Simulation summary

Q: What does r2SCAN+D3(BJ) give for BaZnO2 (P3121)?
A: The mean electronic relative permittivity is 3.880, the long-wavelength refractive index (mean over directions) is 1.970 and the birefringence (extraordinary less ordinary index) is 0.011.

Task: estimate the r2SCAN result for HgMgP4Sn2 (#82) (uniaxial strain ∥ [001]: -1.6%).
Answer: energy relative to the unstrained cell 1.020 meV/atom and uniaxial stress, positive in tension -0.795 GPa

Q: What does PBEsol give for H6IrMgNa (#216)?
A: The bulk modulus is 57 GPa.

Task: estimate the SevenNet-0 (machine-learned potential) result for KAlS2 (Ama2).
Answer: volume 31.3 Å³ per atom

Task: estimate the r2SCAN result for BaRbSb (#194).
Answer: formation energy -1.00 eV per atom

Q: What does PBEsol+DMFT give for MoIr2CuAl4 (P4mm)?
A: The calculated band gap is 0.00 eV.

Q: What does r2SCAN give for Al4In2P3Sb3 (#156)?
A: The volume is 26.5 Å³ per atom.

Q: What does LDA give for As2STe2 (#166)?
A: The elastic constant C33 is 42.94 GPa, the elastic constant C44 is 19.01 GPa and the Poisson's ratio (Hill average) is 0.238.

Q: What does r2SCAN give for AuInNiPd (#47)?
A: The volume is 15.6 Å³ per atom.

Q: What does MACE-MPA-0 (machine-learned potential) give for Heusler InNi2Ti?
A: The lowest optical phonon at the zone centre (negative if imaginary) is 111.6 cm⁻¹.

Q: What does HSEsol give for HfSc3Ir2 (Fmm2) (remark: without LO-TO splitting)?
A: The highest zone-center phonon is 247 cm⁻¹.

Task: estimate the BLYP result for famatinite Cu3S4Sb (#121).
Answer: density of states within about 0.4 eV of the Fermi level 0.539 states/eV per atom

Q: What does HSE06 give for Al2Cu4HfSr (#187) (in the CaHfCu4Al2 lattice)?
A: The calculated band gap is 0.00 eV.

Q: What does revPBE0 give for F8MgY2 (#12)?
A: The calculated band gap is 10.51 eV.

Task: estimate the PET-OMat-S (machine-learned potential) result for Mg4SSeTe2 (#38) (remark: without LO-TO splitting).
Answer: highest zone-center phonon 292 cm⁻¹

Q: What does LDA give for BaBiSe3 (#12)?
A: The electron effective mass is 0.16 electron masses.

Task: estimate the LDA result for InLuScZn (#139) (remark: doubtful: it includes the strain energy of another functional's geometry).
Answer: energy of mixing from Sc2ZnIn and Lu2ZnIn in the P4/mmm structure 6.162 meV/atom

Q: What does PBEsol give for Ga2Se4Sr (#97)?
A: The formation energy is -1.03 eV per atom.

Q: What does r2SCAN give for BeAg2GeS4 (I-42m) (on the lattice of BeAg2SnS4)?
A: The lowest optical phonon at the zone centre (negative if imaginary) is 47.54 cm⁻¹.

Q: What does PBEsol give for rock-salt MgSe (uniaxial strain ∥ [001]: +1.2%) (remark: without LO-TO splitting)?
A: The highest zone-center phonon is 196 cm⁻¹.

Q: What does LDA give for BaRuFeO6 (P312) (remark: doubtful)?
A: The formation energy is -2.02 eV per atom.

Task: estimate the r2SCAN result for Ir3NbSi4 (#146).
Answer: density 11.27 g/cm³, mean distance to the nearest neighbour 2.390 Å, lattice constant a 6.851 Å, lattice constant c 8.501 Å and mean distance from the Ir site to its 13 nearest neighbours 2.787 Å

Q: What does PBEsol give for ordered La5Mg0.5Cd0.5 (#139)?
A: The bulk modulus is 29 GPa.

Q: What does r2SCAN+D3(BJ) give for HfO8TiZr2 (#121) (ε_biax = -1% in the (001) plane)?
A: The energy relative to the unstrained cell is 3.700 meV/atom and the mean in-plane stress, positive in tension is -5.495 GPa.